Calculated properties

At the ωB97M-V//r²SCAN+rVV10 level, the reaction OH* + PhCOOH → C7H5O2* + H2O (PhCOOH = benzoic acid) on amorphous SiO2 with 4.1 OH/nm² (1.45 nm² supercell) (remark: r2SCAN+rVV10 missed its lab check on barriers; an unconfirmed saddle; one patch of a glass that a learned potential made; the slab has a lower form) shows an activation barrier from the adsorbed state of 1.17 eV and a ΔE‡ relative to the separated reactants of -0.25 eV.

According to rev-vdW-DF2, Sc(CH3C(O)CHC(CH2)O) adsorbed on Sc/Si-terminated ScSi(010) (axes c < a < b) has a longest intra-adsorbate C-O bond length of 1.43 Å.

At the LAK on r²SCAN geometries level, a Zn atom (bonded to 4 O; 3.60 Å from the defect) at interstitial H (charge -1; as a hydroxyl; nearest metals Zn at 2.4 Å, Zn at 2.5 Å, In at 2.7 Å, In at 2.8 Å and Ga at 3.2 Å) in amorphous InGaZnO4 quenched at 270 K/ps (remark: such values missed their lab check; a learned potential made the glass; metals trap two of the electrons, and in HSE06 such forms are almost never as stable as charge +1) shows a QCC C_Q for Zn-67 of -30.1 MHz.

At the RPBE + a Boltzmann size-effect model level, Ta (tantalum) in Im-3m, no. 229 (Fuchs–Sondheimer p = 0, no grain-boundary scattering, averaged over orientations) (remark: not checked against measurements) shows a square-wire resistivity at 295 K and 5 nm linewidth of 22.4 μΩ·cm, a square-wire resistivity at 295 K and 10 nm linewidth of 18.0 μΩ·cm, a square-wire resistivity at 295 K and 20 nm linewidth of 15.9 μΩ·cm and a square-wire resistivity at 295 K and 50 nm linewidth of 14.7 μΩ·cm.

According to HSE06 (partly with r²SCAN force constants) + T-matrix and Boltzmann transport, a Ge substitutional on C (Ge_C) in 3C-silicon carbide (N_defect = 1E+20 cm-3, zero defect charge) (remark: the same calculation in r2SCAN missed its lab check; may not be converged in the phonon mesh) has a lattice thermal conductivity κ_L at 300 K in the mass-only approximation for defect scattering of 246 W/mK and a LTC at 300 K with the defect modelled solely by changes in interatomic force constants of 350 W/mK.

At the HSE06 + Boltzmann transport with a constant mean free path level, V2IrB2 in Pnnm, no. 58 (crystal structure from r2SCAN, cell edges c, a, b in order of increasing length) (remark: the same calculation in r2SCAN missed its lab check; so anisotropic that a polycrystal's value can lie far from the mean) shows an apparent carrier density 1/(e·abs(⟨R_H⟩)) at 295 K of 7.49 ×10²² cm⁻³ and a μ_H/λ at 295 K (mean free path λ in nm) of 0.592 cm² V⁻¹ s⁻¹.

At the r2SCAN level, β-Ga2O3 (C2/m) with Si on 4.17% of the Ga sites (1.6×10²¹ cm⁻³) (periodic array of neutral dopants, site beside 4 O, at the undoped r2SCAN lattice, site symmetry m, no spin-orbit coupling) (remark: the same calculation in HSE06 missed its lab check) shows an optical mass for E ∥ a in the rigid-band model of the undoped crystal at matched electron density of 0.501 m₀, a Drude optical mass parallel to b for the undoped host bands rigidly filled with the same number of conduction electrons of 0.479 m₀ and a conductivity effective mass normal to a and b for the undoped host with rigid bands filled to the same electron concentration of 0.475 m₀.

According to RPBE//rev-vdW-DF2, the H-transfer step from adsorbed CCHO to the Ir(211) surface, CCHO* → CCO* + H* has an activation energy (E_a) relative to the adsorbed reactant state of 0.59 eV.

According to HSE06-D3(BJ)//r²SCAN+rVV10, the reaction SrH* + F* + H2(g) → SrH2* + HF(g) at a top Sr atom (originally bonded to 7 F) on SrF2(111) (1.29 nm² cell) (remark: not checked against measurements) has a ΔE_rxn for the ligand-uptake step of 2.32 eV.

At the a mean-field microkinetic model on RPBE//rev-vdW-DF2 (worse than guessing on published processes) level, the RuO4/H2 thermal ALD process for Ru on Ru(0001) (doses: 10 Pa for 2 s then 100 Pa for 10 s, with 5 s purges) (remark: this model missed its lab check) shows an ALD window lower temperature limit, 50–400 °C scan of 175 °C and an upper edge of the ALD window within the scanned range of 50 to 400 °C of 400 °C.

According to r²SCAN-D4//ωB97X-D3(BJ), the gas-phase oxidative addition Pt(CH3)2(cod) + Si2H6 → Pt(SiH3)2(CH3)2(cod) (cod: 1,5-cyclooctadiene) (remark: the same calculation in ωB97M-V missed its lab check on activation energies) has an activation enthalpy ΔH‡ at 298 K for the singlet pathway from isolated reactants of 74.1 kJ/mol.

At the r²SCAN+rVV10 level, a gain peak (mostly the antisymmetric N-H stretch of hydrogen-bonded NH2 bonded to Si) in the infrared difference spectrum (after less before, reacting groups only, field normal to the surface, 20 cm-1 line width) of the step N-MoF5* + N2H4 → N-MoF4(NHNH2)* + HF (earlier: MoF6 binds at N-H and loses F as HF; one surface proton had also moved) on β-Si3N4(0001) with 6.0 NH2 and 6.0 NH per nm² (1.5 nm² cell) (remark: such values missed their lab check in r2SCAN+rVV10; the product may have lower forms) shows a vibrational frequency in the harmonic approximation of 3558 cm-1.